Within r2SCAN+rVV10, a surface Al atom (bonded to 5 O; 1.4 Å below the adsorbate-free surface's top heavy atom) beside the adsorbed product of the step O-H* + WCl5 → O-WCl4* + HCl on hydroxylated alpha-phase Al2O3 (0001) with 15.3 × 10¹⁴ bridging OH groups per cm² (θ = 0.73 nm⁻²) (remark: the product may have lower forms) is found to have a shortest Al-O bond distance of 1.78 Å and a longest Al-O bond distance of 1.91 Å.